Simulation summary

Boltzmann equation in PET-OMat, on a structure that the potential relaxed and DFT didn't run on hexagonal Sr₃Co(CN)₃ (P6₃/m), temperature: 300 finished: κC/(κP + κC) at 300 K (phonon BTE, ML potential) = 20 %, Γ_4ph/Γ_total of heat-carrying modes (300 K, BTE, ML potential) = 34 %, thermal-conductivity-weighted median phonon mean free path at 300 K from the BTE with a machine-learning interatomic potential = 9.9 nm
Boltzmann equation in PET-MAD, on a structure that the potential relaxed and DFT didn't run on orthorhombic PdO₂ (Pnnm), temperature: 300 finished: κC/(κP + κC) at 300 K (phonon BTE, ML potential) = 0.0 %, Γ_4ph/Γ_total of heat-carrying modes (300 K, BTE, ML potential) = 5 %, thermal-conductivity-weighted median phonon mean free path at 300 K from the BTE with a machine-learning interatomic potential = 53.0 nm
Boltzmann equation in PET-OMAD, on a structure that the potential relaxed and DFT didn't run on orthorhombic CsPdTlAs₂ (Cmcm), temperature: 300 finished: κC/(κP + κC) at 300 K (phonon BTE, ML potential) = 21 %, Γ_4ph/Γ_total of heat-carrying modes (300 K, BTE, ML potential) = 23 %, thermal-conductivity-weighted median phonon mean free path at 300 K from the BTE with a machine-learning interatomic potential = 5.6 nm
Boltzmann equation in PET-MAD, on a structure that the potential relaxed and DFT didn't run on monoclinic RbZnSb₂ (P2₁/c), temperature: 300 finished: κC/(κP + κC) at 300 K (phonon BTE, ML potential) = 22 %, Γ_4ph/Γ_total of heat-carrying modes (300 K, BTE, ML potential) = 14 %, thermal-conductivity-weighted median phonon mean free path at 300 K from the BTE with a machine-learning interatomic potential = 13.2 nm